Simulation summary

Compound  Symmetry  Method  Formation energy [eV atom⁻¹]
Ta7IrGa2  P2/m  DFT (r2SCAN)  -0.35
Ti4Al2Bi  P4/mmm  DFT (r2SCAN)  -0.34
Ca6Ga2As2Se5  R-3m  r2SCAN+rVV10  -1.80
CuGa7Al7BiAs16  C2  hybrid DFT (HSE06)  -0.41
Tl2Ba21F48  Immm  DFT (r2SCAN)  -3.92
ScCu4Au  F-43m  DFT (r2SCAN)  -0.33
TiTa3Si2  Cmmm  DFT (r2SCAN)  -0.65
SnSi23O48  Cmmm  r2SCAN0  -2.89
Y4Hf6Ga2N5  C2/m  DFT (PBEsol)  -1.31
CuV2O6  P21/c  r2SCAN+U  -1.99
Cs3HgCl5  I4/mcm  r2SCAN+rVV10  -1.87
Bi2In4S9  P21/m  HSE06+D3  -0.63
LiCa2Ni2  R-3m  DFT (r2SCAN)  -0.05
Mg11Zn4ScS16  I4/mmm  DFT (r2SCAN)  -1.45
2H-BaMnO3  P63/mmc  DFT (r2SCAN)  -2.62
Ta2WAu  P42/mmc  DFT (r2SCAN)  0.09